Within PET-OMAD-S (machine-learned potential), the (100) surface of CdHg2Zn2Te5 (C2) (10.0 Å film) is found to have a surface energy of 0.44 J/m2.

The (110) surface of RhPtGe (F-43m) (10.1 Å film) was studied in DFT (LDA) (remark: doubtful: it includes the strain energy of another functional's geometry), where its surface energy equals 1.92 J/m2.